First-principles data

| Compound | Symmetry | System | Functional | Remark | Result |
|---|---|---|---|---|---|
| TiO$_2$ in the rutile structure with Ti partially replaced by Mg and W (1 and 1, respectively, in 8 formula units) | - | stress-free P1 structure, lowest-energy arrangement identified | r2SCAN+rVV10 | not checked against measurements | effective coordination number (ECN) of tungsten 5.7; maximum atomic displacement of W relative to its ideal position 0.12 Å; mean Mg–X distance (X = bonded atom) 2.051 Å; shortest nearest-neighbour bond length at Mg sites 2.018 Å; effective coordination number (ECN) of magnesium 6; maximum atomic displacement of Mg relative to its ideal position 0.03 Å |
| α-cristobalite SiO2(101) with 4.9 single silanols per nm² | - | reaction O-SiH2(NHtBu)* → O-SiH2(NH2)* + Me2C=CH2 (alkene elimination; following O-H* + SiH2(NHtBu)2 → O-SiH2(NHtBu)* + tBuNH2; the grafted Si is bonded to one O of the surface), 1.63 nm² cell | r2SCAN+rVV10 | - | zero-point energy difference between transition state and initial state -0.14 eV; change in the reaction energy on including ZPE, with the products fully separated -0.05 eV |
| gas-phase reaction P(NEt2)3 + NH3 → P(NH2)(NEt2)2 + HNEt2 | - | - | ωB97M-V//PBE0-D3(BJ) | not checked against measurements | ΔH$_{rxn}$ at 298 K 8.6 kJ mol⁻¹; reaction Gibbs free energy at 298 K and 1 bar -4 kJ mol⁻¹; reaction Gibbs free energy at 500 K and 1 bar -14 kJ mol⁻¹; reaction Gibbs free energy at 700 K and 1 bar -24 kJ mol⁻¹ |
| orthorhombic Hf0.5Zr0.5O2(100) on amorphous SiO2 | - | O atom (bonded to 2 Si at 1.62 to 1.63 Å with an angle of 143°; 5.2 Å from the defect's centre; 4.5 Å into the amorphous SiO2 from the interface) at an O vacancy (charge 0; 4.6 Å into the amorphous SiO2 from the interface) in a stack | hybrid DFT (HSE06) | one small model of the interface; the alloy is an ordered stand-in | ground-state IAO charge of O -0.92 e |
| excess oxygen atom in a-TiN | - | in one cell, at the highest saddle of the easiest endless path, with nearby atoms Ti 1.90, Ti 1.95, Ti 1.97, Ti 2.13 Å away | DFT (r2SCAN) | a learned potential made the glass | O Bader charge -1.21 e; approximate partial volume of O 6.4 Å3; maximum host-atom displacement (N atom) 0.47 Å |
| amorphous Si$_{36}$N$_{22}$C$_{28}$H$_{54}$ (SiCN:H, [H] = 39 at.%) | - | one CH4 molecule, most favorable site in one cell, center to nearest glass atom 2.88 Å before insertion, shortest contact after insertion 2.37 Å for H–H | rev-vdW-DF2 on r2SCAN+rVV10 geometries | not checked against measurements; the glass is a bond-switching model | binding energy of the dissolved species in the host (free gas as zero, negative if bound) -0.38 eV |
| [RuOF$_4$(H$_2$O)](aq) + HF(aq) = [RuOF$_4$(HF)](aq) + H$_2$O | - | - | ωB97M-V/C-PCM//B3LYP-D4 with no outer waters | not checked against measurements, and ωB97M-V/SMD's mean absolute error on binding constants is 8.1 log units | log K value for the reaction at 25 °C -9.6 |
| thermal ALD of TiSi2 on Si-terminated C54-TiSi2(111) from Ti(C6H6)2, then SiH3N(CH3)2 | - | doses: 10 Pa for 2 s then 100 Pa for 10 s, with 5 s purges | a mean-field microkinetic model on RPBE//rev-vdW-DF2 (worse than guessing on published processes) | this model missed its lab check; the model has no sink for the precursor's carbon, so any that stays limits growth; saturation is unsure, as dense layers rebuild the surface; no growth of TiSi2, with solid SiC favoured; that may be false, as this functional puts deposition too far uphill | net number of Si atoms deposited per unit area per cycle at 100 °C 0.00 atoms/nm²; net number of Ti atoms deposited per unit area per cycle at 100 °C 0.00 atoms/nm² |
| amorphous In-Ga-Zn-O (In:Ga:Zn = 10:1:1) | - | O atom (bonded to 4 In at 2.17 to 2.41 Å), melt-quench model no. 2, without defects | r2SCAN with semicore states | such values missed their lab check; a learned potential made the glass | C_Q (e²qQ/h) of ¹⁷O -2.73 MHz |
| polar o-ZrO$_2$ with 3.12% of the cations replaced by Co and 1.56% of the O sites left vacant as compensation | - | zero pressure, single Zr$_{31}$CoO$_{63}$ SQS realization, uniform (no nucleation or domain walls) switching through the tetragonal phase | HSE06 on r2SCAN+rVV10 geometries | - | calculated VBM–CBM gap (at the transition state) 4.52 eV |
| W replacing Al at the (101)[010] STGB in θ-CuAl$_2$ | - | Al-site substitution at the site of greatest compression, GB area per solute 0.92 nm² | DFT (r2SCAN) | not checked against measurements; a lower structure of the clean boundary exists | E$_{seg}$ relative to a substitutional site in bulk CuAl$_2$ (negative if bound) 0.43 eV |
| reaction BHI(g) + e⁻ → BH⁺(g) + I⁻(g) + e⁻ | - | - | B2GP-PLYP-D3(BJ)//ωB97X-D3(BJ) | not checked against measurements | E$_{th}$ (thermochemical, 0 K) 9.50 eV |
| hydroxylated m-ZrO$_2$($\bar{1}$11) with 4.5 bridging OH/nm² | - | reaction MoCl5 → MoCl4* + Cl* at a full inhibitor layer of (dimethylamino)trimethylsilane (bound by SiMe3(NMe2) + H* → SiC3H9* + C2H7N; 3.0 per nm²), less one molecule per cell,, in-plane cell area 1.33 nm², pressure of the gas 10 Pa | transition-state theory on r2SCAN+rVV10 | not checked against measurements; with estimated vibrations | log10 A (s⁻¹), reaction from the adsorbed state, 400 °C 13.6; common logarithm of the forward reaction rate coefficient (per second, from the adsorbed state) at 400 °C 9.5 |
| aqueous [La(C2H4O7P2)(H2O)5]⁻ | - | dodecahedral, singlet, ligand bound by 3 phosphoryl O, protonated at alcohol O; ligand, in any protonation state: 1-hydroxyethane-1,1-diphosphonate | ωB97M-V/SMD//B3LYP-D4 with 12 explicit outer waters | - | net intrinsic atomic orbital charge of the outer-sphere water molecules -0.36 e |
| zinc blende Si$_{0.5}$Ge$_{0.5}$ | F$\bar{4}$3m | C interstitial, an ordered alloy, charge +1, spin 1/2, about C2v symmetry, nucleus: Si with 1 C at 1.84 Å and 3 Ge at 2.38 to 2.52 Å, 1.84 Å from the atom with the most spin, mean of 2 alike | r2SCAN on HSE06 geometries | sensitive to the k-mesh; rough, as it's sensitive to the k-mesh; the isotropic part lacks core polarization | ²⁹Si a$_{iso}$ 29.8 MHz; ²⁹Si anisotropic hyperfine parameter b (with A∥ = a + 2b) -0.79 MHz |
| gas-phase reaction HfF3Cl → HfF2Cl + F | - | - | a collision-limit estimate on PBE0-D3(BJ) | not checked against measurements | log10 of the upper limit to the high-pressure-limit rate constant (s⁻¹) at 200 °C -54.0; log10 of the upper limit to the high-pressure-limit rate constant (s⁻¹) at 300 °C -41.6; log10 of the upper limit to the high-pressure-limit rate constant (s⁻¹) at 400 °C -32.8 |
| reaction Cu(cod)* → Cu* + cod* on Cu(111) | - | cod: 1,5-cyclooctadiene | RPBE//rev-vdW-DF2 | the top lies below the separated reactants or products | E$_{TS}$ − E$_{IS}$, with the adsorbed reactant as initial state 0.88 eV |
| defect complex of an oxygen vacancy and an added fluorine atom near the a-Al$_2$O$_3$/a-InGaZnO$_4$ heterointerface | - | d$_{int}$ = 0.6 Å (in a-Al$_2$O$_3$, from interface #1) | hybrid DFT (HSE06) | one site in one model; a lower structure may be missing; not checked against measurements | F dissociation energy to interstitial F 4.2 Å into a-Al$_2$O$_3$, E$_F$ at the VBM of a-InGaZnO$_4$ 0.84 eV; F dissociation energy to interstitial F 4.2 Å into a-Al$_2$O$_3$, E$_F$ at mid-gap of a-InGaZnO$_4$ 0.84 eV; binding energy of F relative to interstitial F at 4.2 Å into the amorphous Al$_2$O$_3$, positive for bound, E$_F$ at the a-InGaZnO$_4$ CBM 0.84 eV |
| melt-quenched amorphous InGaZnO$_4$ (quench rate 3 K/ps) | - | O atom (bonded to 2 Ga and 2 Zn; to 2 Ga and 1 Zn without the defect; 2.63 Å from the defect) at interstitial H (charge -1; as H on metal; nearest metals Zn at 1.5 Å, Ga at 2.5 Å, Ga at 2.7 Å, In at 2.9 Å and Ga at 3.0 Å) | DFT (r2SCAN) | such values missed their lab check; a learned potential made the glass; usually not the lowest form at this charge; includes a lasting rearrangement of the glass | C_Q (e²qQ/h) of ¹⁷O 2.54 MHz; asymmetry parameter of the nuclear quadrupole interaction 0.69 |
| fluorinated m-HfO$_2$($\bar{1}$11) with 18.3 F/nm² | - | reaction Hf* + 4 F* + 2 Zn(C2H5)2(g) → Hf vacancy + HfF2(C2H5)2(g) + 2 ZnF(C2H5)(g) at a top Hf atom (originally bonded to already come out onto the surface, 6.3 Å from its site, and has 6 F), with surface reconstruction, 1.31 nm² surface cell | r2SCAN+rVV10 | this method missed its lab check on which materials etch; the surface has many rebuilt forms, and lower ones may exist; the surface is metastable, as it has a lower form | overall reaction energy, normalised to the number of atoms removed 5.07 eV |
| clean Si-Co-Si trilayer-terminated CoSi$_2$(111) | - | N atom (bonded to H, and to 3 Si of the surface) of intact adsorbed NH, adsorbate coverage of 0.91 per nm² | RPBE ΔSCF on r2SCAN+rVV10 geometries | not checked against measurements; a bond of the surface opens | work-function-corrected N 1s binding energy shift vs. N with 3 bonded H neighbours in NH$_3$ vapour (Φ of the adsorbate-free surface added) -2.30 eV |
| amorphous HfO2 with 6.7 OH per nm² | - | reaction [C6H13S]* + HfCp(NMe2)3 → NMe2* + [C6H13S]Hf(C5H5)(NMe2)2 (HfCp(NMe2)3 = (cyclopentadienyl)tris(dimethylamido)hafnium) at a full inhibitor layer of hexanethiol (bound by HexSH + OH* → C6H13S* + H2O; 4.2 per nm²), 1.19 nm² cell | rev-vdW-DF2//r2SCAN+rVV10 | not checked against measurements; in the adsorbed product the ligand only bridges to the surface; one patch of a glass that a learned potential made; other bonds change too | energy of the adsorbed products relative to the separated reactants 2.33 eV |
| cubic diamond (carbon) | - | vanadium substitutional, defect charge +1, V in a relaxed off-site position, scattering by free carriers excluded | r2SCAN + T-matrix and Boltzmann transport | this method missed its lab check on dopants that give free carriers | lattice thermal conductivity at 300 K for a defect concentration of 1 × 10¹⁷ cm⁻³ 2320 W/(m·K); phonon thermal conductivity at 300 K and a defect density of 1 × 10¹⁸ cm⁻³ 2150 W/(m·K); phonon thermal conductivity at 300 K and a defect density of 1 × 10¹⁹ cm⁻³ 1440 W/(m·K); lattice contribution to the thermal conductivity at 300 K with 1 × 10²⁰ defects per cm³ 565 W/(m·K) |
| amorphous In-Ga oxide (In:Ga = 3:1) | - | O atom (bonded to 3 In and 1 Ga at 1.81 to 2.55 Å), defect-free, quenched sample 1 | HSE06 on r2SCAN geometries | such values missed their lab check; a learned potential made the glass | C_Q (e²qQ/h) of ¹⁷O 4.22 MHz |